Computed values

Compound; Space group; Functional; Result
FeB-type YPt; -; r²SCAN; net magnetic moment μ 0.00 μB/atom
GeV2S4; Pm; r2SCAN+rVV10; "crystallographic density Dx 3.91 g/cc; cohesive energy of the solid 4.64 eV per atom; DOS at the Fermi level 0.008 per eV per atom"